simple cubic BaBiO3, at 6 GPa by OFR2 → reflectance at 589 nm 2.133 %, refractive index at 589 nm 1.331, extinction coefficient at 589 nm 0.079, refractive index at 193 nm 2.316, extinction coefficient at 193 nm 1.037